Simulation summary

formula  system  functional  remark  IR band intensity per simulation cell (electric field along the surface normal) [km/mol]
α-quartz SiO<sub>2</sub>(0001) with 9.7 geminal silanols per nm²  band of the Si-O stretch of OH bonded to Si (mixed with the bend of OH bonded to Si; motion of the slab's own bonds; the lower in wavenumber of 2 such; one mode per cell) at the reacting site after the step O-H* + HfCl4 → O-HfCl3* + HCl, lateral cell size 1.4 nm²  rev-vdW-DF2  not checked against measurements; the product may have lower forms; less sure, as it couples to atoms that were held  10
HfO<sub>2</sub> (amorphous, surface OH: 6.7 nm⁻²)  band of the O-H stretch of OH bonded to two Hf (the lower in wavenumber of 2 such; one mode per cell) at the reacting site after the step O-HfCl3* + H2O → O-HfCl2(OH)* + HCl (earlier: HfCl4 binds at O-H and loses Cl as HCl), lateral cell size 1.2 nm²  PBEsol  not checked against measurements; one small patch, and a learned potential made the glass; the product may have lower forms  12